DFT results

1. RbNdW$_{2}$O$_{8}$ (space group C2/c): r2SCAN meta-GGA maximum phonon wavenumber 947 cm⁻¹, maximum longitudinal phonon frequency at the Gamma point 942 cm⁻¹, average phonon wavenumber 360 cm⁻¹, Debye temperature from the mean phonon frequency 690 K, widest phononic band gap 72 cm⁻¹, zero-point vibrational energy 66.9 meV per atom
2. BaW$_{2}$TeO$_{9}$ (space group P2$_{1}$): r2SCAN meta-GGA maximum phonon wavenumber 956 cm⁻¹, maximum longitudinal phonon frequency at the Gamma point 954 cm⁻¹, average phonon wavenumber 366 cm⁻¹, Debye temperature from the mean phonon frequency 702 K, widest phononic band gap 69 cm⁻¹, zero-point vibrational energy 68.0 meV per atom
3. CsTi$_{2}$Cl$_{7}$ (space group P2$_{1}$/m): r²SCAN+U+rVV10 maximum phonon wavenumber 431 cm⁻¹, maximum longitudinal phonon frequency at the Gamma point 431 cm⁻¹, average phonon wavenumber 175 cm⁻¹, Debye temperature from the mean phonon frequency 336 K, widest phononic band gap 20 cm⁻¹, zero-point vibrational energy 32.5 meV per atom
4. ZnIn$_{2}$SnP$_{4}$ (space group I-42m): r2SCAN meta-GGA maximum phonon wavenumber 354 cm⁻¹, average phonon wavenumber 212 cm⁻¹, Debye temperature from the mean phonon frequency 407 K, widest phononic band gap 106 cm⁻¹, zero-point vibrational energy 39.4 meV per atom, specific heat at constant volume at 298 K 0.334 J/(g K)
5. NbSe$_{3}$ (space group P2$_{1}$/m): r²SCAN+rVV10 maximum phonon wavenumber 318 cm⁻¹, average phonon wavenumber 170 cm⁻¹, Debye temperature from the mean phonon frequency 325 K, widest phononic band gap 0 cm⁻¹, zero-point vibrational energy 31.6 meV per atom, specific heat at constant volume at 298 K 0.284 J/(g K)
6. BaS$_{3}$ (space group Aea2): r²SCAN+rVV10 maximum phonon wavenumber 478 cm⁻¹, maximum longitudinal phonon frequency at the Gamma point 478 cm⁻¹, average phonon wavenumber 186 cm⁻¹, Debye temperature from the mean phonon frequency 356 K, widest phononic band gap 205 cm⁻¹, zero-point vibrational energy 34.5 meV per atom
7. Rb$_{2}$NaVOF$_{5}$ (space group I4mm): r²SCAN+U maximum phonon wavenumber 968 cm⁻¹, maximum longitudinal phonon frequency at the Gamma point 968 cm⁻¹, average phonon wavenumber 249 cm⁻¹, Debye temperature from the mean phonon frequency 478 K, widest phononic band gap 372 cm⁻¹, zero-point vibrational energy 46.4 meV per atom
8. Ba$_{2}$(CO$_{3}$)F$_{2}$ (space group Pbcn): r2SCAN meta-GGA maximum phonon wavenumber 1510 cm⁻¹, maximum longitudinal phonon frequency at the Gamma point 1510 cm⁻¹, average phonon wavenumber 381 cm⁻¹, Debye temperature from the mean phonon frequency 731 K, widest phononic band gap 358 cm⁻¹, zero-point vibrational energy 70.9 meV per atom
9. Cu2NiSiS4 (space group Fmm2): r2SCAN meta-GGA (remark: may be too low, without LO-TO splitting) maximum phonon wavenumber 497 cm⁻¹
10. CsNp(PO$_{4}$)$_{2}$ (space group P-3): r2SCAN meta-GGA maximum phonon wavenumber 1254 cm⁻¹, average phonon wavenumber 427 cm⁻¹, Debye temperature from the mean phonon frequency 820 K, widest phononic band gap 188 cm⁻¹, zero-point vibrational energy 79.5 meV per atom, specific heat at constant volume at 298 K 0.374 J/(g K)
11. AlCr2VO6 (space group R3): r²SCAN+U maximum phonon wavenumber 738 cm⁻¹, maximum longitudinal phonon frequency at the Gamma point 732 cm⁻¹, average phonon wavenumber 432 cm⁻¹, Debye temperature from the mean phonon frequency 828 K, widest phononic band gap 6 cm⁻¹, zero-point vibrational energy 80.3 meV per atom
12. Sr$_{2}$(SO$_{3}$)(SO$_{4}$) (space group Cm): r2SCAN meta-GGA maximum phonon wavenumber 1181 cm⁻¹, maximum longitudinal phonon frequency at the Gamma point 1181 cm⁻¹, average phonon wavenumber 435 cm⁻¹, Debye temperature from the mean phonon frequency 834 K, widest phononic band gap 282 cm⁻¹, zero-point vibrational energy 80.9 meV per atom
13. Cu$_{2}$HfTe$_{3}$ (space group C2/m): r2SCAN meta-GGA (remark: may be too low, without LO-TO splitting) maximum phonon wavenumber 212 cm⁻¹
14. MnInO$_{3}$ (space group P6$_{3}$cm): r²SCAN+U maximum phonon wavenumber 732 cm⁻¹, average phonon wavenumber 347 cm⁻¹, Debye temperature from the mean phonon frequency 666 K, widest phononic band gap 0 cm⁻¹, zero-point vibrational energy 64.6 meV per atom, specific heat at constant volume at 298 K 0.445 J/(g K)
15. CuNiFe$_{4}$O$_{8}$ (space group C2/m): r²SCAN+U maximum phonon wavenumber 700 cm⁻¹, average phonon wavenumber 355 cm⁻¹, Debye temperature from the mean phonon frequency 681 K, widest phononic band gap 0 cm⁻¹, zero-point vibrational energy 66.0 meV per atom, specific heat at constant volume at 298 K 0.569 J/(g K)
16. Zn$_{2}$VO$_{3}$(PO$_{4}$) (space group Cm): r2SCAN meta-GGA maximum phonon wavenumber 1132 cm⁻¹, maximum longitudinal phonon frequency at the Gamma point 1132 cm⁻¹, average phonon wavenumber 427 cm⁻¹, Debye temperature from the mean phonon frequency 819 K, widest phononic band gap 143 cm⁻¹, zero-point vibrational energy 79.4 meV per atom
17. ZnP$_{3}$O$_{9}$ (space group Cc): r2SCAN meta-GGA (remark: may be too low, without LO-TO splitting) maximum phonon wavenumber 1178 cm⁻¹
18. Ba$_{2}$YAlS$_{5}$ (space group Cmc2$_{1}$): r²SCAN+rVV10 maximum phonon wavenumber 507 cm⁻¹, maximum longitudinal phonon frequency at the Gamma point 507 cm⁻¹, average phonon wavenumber 196 cm⁻¹, Debye temperature from the mean phonon frequency 376 K, widest phononic band gap 49 cm⁻¹, zero-point vibrational energy 36.4 meV per atom
19. CaN (space group C2/m): r2SCAN meta-GGA (remark: may be too low, without LO-TO splitting) maximum phonon wavenumber 1498 cm⁻¹
20. LaMnSbO (space group P4/nmm): r2SCAN meta-GGA maximum phonon wavenumber 493 cm⁻¹, maximum longitudinal phonon frequency at the Gamma point 485 cm⁻¹, average phonon wavenumber 186 cm⁻¹, Debye temperature from the mean phonon frequency 356 K, widest phononic band gap 15 cm⁻¹, zero-point vibrational energy 34.5 meV per atom
21. SrMg$_{2}$N$_{2}$ (space group P-3m1): r2SCAN meta-GGA maximum phonon wavenumber 604 cm⁻¹, maximum longitudinal phonon frequency at the Gamma point 604 cm⁻¹, average phonon wavenumber 322 cm⁻¹, Debye temperature from the mean phonon frequency 617 K, widest phononic band gap 0 cm⁻¹, zero-point vibrational energy 59.8 meV per atom
22. VO(SeO$_{3}$) (space group P2$_{1}$/c): r²SCAN+U maximum phonon wavenumber 1023 cm⁻¹, maximum longitudinal phonon frequency at the Gamma point 994 cm⁻¹, average phonon wavenumber 395 cm⁻¹, Debye temperature from the mean phonon frequency 759 K, widest phononic band gap 20 cm⁻¹, zero-point vibrational energy 73.5 meV per atom
23. Mn$_{23}$C$_{6}$ (space group Fm-3m): r2SCAN meta-GGA maximum phonon wavenumber 541 cm⁻¹, average phonon wavenumber 272 cm⁻¹, Debye temperature from the mean phonon frequency 522 K, widest phononic band gap 66 cm⁻¹, zero-point vibrational energy 50.6 meV per atom, specific heat at constant volume at 298 K 0.463 J/(g K)
24. AmI$_{2}$ (space group P2$_{1}$/c): r²SCAN+rVV10 maximum phonon wavenumber 122 cm⁻¹, maximum longitudinal phonon frequency at the Gamma point 122 cm⁻¹, average phonon wavenumber 70 cm⁻¹, Debye temperature from the mean phonon frequency 135 K, widest phononic band gap 0 cm⁻¹, zero-point vibrational energy 13.1 meV per atom